Compound, Space group, Case, Method, Remark, Result
Li₆S₂Se, I4/mmm, (001) in-plane biaxial strain of -1.5%, optB88-vdW, -, mean atomic volume 16 Å³ per atom
TiNbSi, P4/nmm, -, r²SCAN, without LO-TO splitting, highest phonon wavenumber at q = 0 (without LO–TO splitting) 386 cm⁻¹
Rb₂SiH₆, Fm-3m, keeping the Cs₂SiH₆ lattice, r²SCAN, -, lowest Γ-point phonon frequency excluding acoustic modes (imaginary reported as negative) 64.51 cm⁻¹
V₂Ru₂Co₃Pt, Fmmm, -, SevenNet-l3i5 (machine-learned potential), -, enthalpy of formation -0.2 eV per atom